DFT results

the transition state for gas-phase ligand exchange between GeH(CH$_2$CH$_3$)$_3$ and Zn(C$_2$H$_5$)$_2$ to give Ge(CH$_2$CH$_3$)$_4$ and ZnH(C$_2$H$_5$) (singlet path) was studied in ωB97X-D3(BJ), where its magnitude of ν$_{imag}$ equals 227 1/cm, its r(Ge–Zn) for the extra bond linking the two reactants equals 2.57 Å, its Mayer bond order (MBO) of the additional Ge–Zn bond linking the reactants equals 0.31 and its Hirshfeld partial charge summed over the first reactant's atoms equals 0.01 e.

Within ωB97X-D3(BJ), the transition state of the gas-phase reaction Ti(N(CH3)2)4 + SiH3NHSiH3 → Ti(N(SiH3)2)(N(CH3)2)3 + HN(CH3)2 (singlet path, step 2 of 2; second reactant: a molecular model of an imide bridge; surface modeled: silicon nitride) is found to have a magnitude of ν$_{imag}$ of 76 1/cm and a Hirshfeld partial charge summed over the first reactant's atoms of 0.47 e.

Within ωB97X-D3(BJ), the transition state of the gas-phase reaction Al(CH3)3 + Si(OH)3(Si(OH)3) → Al(Si(OH)3)(CH3)2 + Si(OH)3(CH3) (singlet path, step 2 of 2; second reactant: a molecular model of an oxygen vacancy, which is an Si-Si bond; surface modeled: silica) (remark: another of the model's groups binds in the highest saddle, which may lie too low) is found to have a magnitude of ν$_{imag}$ of 93 1/cm, a r(Al-O) for the shorter additional inter-reactant bond of 1.97 Å, an Al–O Mayer bond order (shorter extra bond linking the reactants) of 0.46, an Al–O bond length for the longer additional bond between the two reactants of 2.12 Å, a Mayer bond order of the longer additional Al-O bond between the two reactants of 0.37 and a Hirshfeld partial charge summed over the first reactant's atoms of -0.08 e.

Within ωB97X-D3(BJ), the transition state of the oxygen-transfer reaction RuH$_2$(PF$_3$)$_3$ + N$_2$O → RuH$_2$(O)(PF$_3$)$_3$ + N$_2$ in the gas phase (triplet path, step 1 of 2) is found to have a magnitude of ν$_{imag}$ of 197 1/cm, a r(Ru–N) for the extra bond linking the two reactants of 2.42 Å, a Mayer bond order (MBO) of the additional Ru–N bond linking the reactants of 0.38, a Hirshfeld partial charge summed over the first reactant's atoms of 0.36 e and a summed atomic spin populations Σρ_spin of the reactant 1 fragment of 0.95.

Within ωB97X-D3(BJ), the transition state of the gas-phase protolysis Sc(MeCp)3 + CH3OH → Sc(CH3O)(MeCp)2 + MeCpH (singlet path; MeCpH: 1-methylcyclopentadiene) is found to have a magnitude of ν$_{imag}$ of 1216 1/cm and a Hirshfeld partial charge summed over the first reactant's atoms of 0.06 e.

the activated complex through which RuF5 and SiCl4 exchange ligands in the gas phase to form RuClF4 and SiCl3F (quartet path) was studied in ωB97X-D3(BJ), where its magnitude of ν$_{imag}$ equals 80 1/cm, its Hirshfeld partial charge summed over the first reactant's atoms equals -0.05 e and its summed atomic spin populations Σρ_spin of the reactant 1 fragment equals 2.94.

Within ωB97X-D3(BJ), the transition state of the gas-phase protolysis TiH(CH3)Cp2 + H2 → TiH2Cp2 + CH4 (singlet path) is found to have a magnitude of ν$_{imag}$ of 863 1/cm, a r(Ti–H) for the extra bond linking the two reactants of 1.76 Å, a Mayer bond order (MBO) of the additional Ti–H bond linking the reactants of 0.31 and a Hirshfeld partial charge summed over the first reactant's atoms of -0.01 e.

Within ωB97X-D3(BJ), the transition state for gas-phase ligand exchange between SiCl$_3$CH$_3$ and Al(CH$_3$)$_3$ to give SiCl$_2$(CH$_3$)$_2$ and Al(CH$_3$)$_2$Cl (singlet path) is found to have a magnitude of ν$_{imag}$ of 80 1/cm and a Hirshfeld partial charge summed over the first reactant's atoms of -0.04 e.

Within B3LYP-D4/C-PCM, the transition state in the aqueous cleavage of the Sn-O bond of Sn(OH)3-OIn(OH)2(H2O) (a cluster model of an oxide of In, Ga, Zn or Sn, such as IGZO or ITO) by water (3 further explicit waters, in pure water, hydrolysis; at this point: Sn-O breaks) is found to have a magnitude of the imaginary frequency ν‡ of 72 1/cm.

the transition state of the gas-phase protolysis NiCl2 + CH3C(O)OH → Ni(CH3C(O)O)Cl + HCl (triplet path) was studied in ωB97X-D3(BJ), where its magnitude of ν$_{imag}$ equals 662 1/cm, its Hirshfeld partial charge summed over the first reactant's atoms equals -0.01 e and its summed atomic spin populations Σρ_spin of the reactant 1 fragment equals 1.89.

Within ωB97X-D3(BJ), the transition state for gas-phase ligand exchange between SnCl$_2$ and SiF$_4$ to give SnClF and SiClF$_3$ (singlet path, step 2 of 2) is found to have a magnitude of ν$_{imag}$ of 101 1/cm and a Hirshfeld partial charge summed over the first reactant's atoms of 0.24 e.

Within ωB97X-V, the transition state for gas-phase ligand exchange between Mo(CH$_3$)F$_5$ and Al(CH$_3$)$_3$ to give Mo(CH$_3$)$_2$F$_4$ and Al(CH$_3$)$_2$F (singlet path) is found to have a magnitude of ν$_{imag}$ of 122 1/cm and a Hirshfeld partial charge summed over the first reactant's atoms of 0.19 e.

Within ωB97X-D3(BJ), the transition state of the gas-phase reaction MoCp2 + cyclo[NHSiH2NHSiH2] → MoH(cyclo[NSiH2NHSiH2])Cp2 (singlet path; second reactant: a molecular model of a silazane ring of two Si; surface modeled: silicon nitride) is found to have a magnitude of ν$_{imag}$ of 1189 1/cm, a r(Mo–Si) for the extra bond linking the two reactants of 3.10 Å, a Mayer bond order (MBO) of the additional Mo–Si bond linking the reactants of 0.15 and a Hirshfeld partial charge summed over the first reactant's atoms of 0.24 e.

Within ωB97X-D3(BJ), the transition state for the gas-phase protolysis reaction Rh(CH$_2$CHCH$_2$)$_3$ + CH$_3$CH$_2$OH → Rh(CH$_2$CHCH$_2$)$_2$(CH$_3$CH$_2$O) + CH$_3$CHCH$_2$ (singlet path) is found to have a magnitude of ν$_{imag}$ of 1305 1/cm and a Hirshfeld partial charge summed over the first reactant's atoms of 0.10 e.